{"compound": "trigonal ordered Cd₀.₅Zn₀.₅S", "space_group": "P3m1", "system": "antimony atom occupying a cadmium lattice site, Sb doping level: 11.1%", "method": "DFT (PBEsol)", "remark": "doubtful: the moment doesn't fit the electron count, so bands are partly filled on this k-mesh", "net spin magnetisation per cell [μB]": 0.748, "maximum site-projected spin moment [μB]": 0.144}
{"compound": "wurtzite SiC", "system": "neutral interstitial hydrogen, 48-atom simulation cell", "method": "DFT (PBE)", "max. displacement of host atoms [Å]": 0.039}
{"compound": "InSe", "system": "gallium atom occupying an indium lattice site in a sheet, 1 of 16 replaced", "method": "PBE0@PBE", "calculated max. energy gap near EF [eV]": 3.015, "calculated gap between the highest occupied and lowest unoccupied levels [eV]": 3.015}
{"compound": "Nb4SiTe4", "space_group": "Pbam", "method": "PBE+D3(BJ)", "mean atomic volume [Å^3/atom]": 24.3}
{"compound": "monoclinic ordered W₀.₂₅Mo₀.₇₅Se₀.₅Te₁.₅", "space_group": "Pm", "method": "PET-MAD-S 1.6 (machine-learned potential)", "remark": "doubtful: it includes the strain energy of another functional's geometry", "formation energy [eV per atom]": -0.34}
{"compound": "ZrTiGe2Si2", "space_group": "C2", "system": "(100) surface, 10.9 Å film", "method": "DFT-LDA", "work function φ [eV]": 4.28}
{"compound": "tetragonal ZrO₂", "space_group": "P4₂/nmc", "system": "phosphorus atom occupying an oxygen lattice site, 1 of 16 replaced", "method": "SevenNet-0 (machine-learned potential)", "ΔE_sub [eV]": 7.43}
{"compound": "stishovite (SiO2)", "space_group": "P42/mnm", "system": "(100) surface, 8.5 Å film", "method": "MACE-MPA-0 (machine-learned potential)", "surface energy γ [J m⁻²]": 0.98, "experimental value": "SiO2 (amorphous): mean surface energy = 0.259 J/m² (296 K, surface enthalpy, dried precipitated silica gel, heat of solution calorimetry)"}
{"compound": "hexagonal NbWSe₂Te₂", "space_group": "P-6m2", "system": "indium atom occupying a tungsten lattice site, 1 of 4 replaced", "method": "PBE+D3(BJ)", "density of states within about 0.4 eV of the Fermi energy [states/eV per atom]": 0.630}
{"compound": "(10-10)-oriented hexagonal NbMnGe surface", "space_group": "P-62m", "system": "film 11.0 angstroms in thickness", "method": "DFT-LDA", "surface energy γ [J m⁻²]": 2.84}
{"compound": "monoclinic TaMo₃N₄", "space_group": "C2/m", "method": "DFT (PBEsol)", "length of lattice vector a [Å]": 12.37, "b-axis lattice constant [Å]": 2.863, "c [Å]": 4.916, "∠(a, c) of the conventional cell [°]": 113.4}
{"compound": "(11-20)-oriented hexagonal VWN₂ surface", "space_group": "P-6m2", "system": "film 5.7 angstroms in thickness", "method": "DFT (PBE)", "work function φ [eV]": 4.52}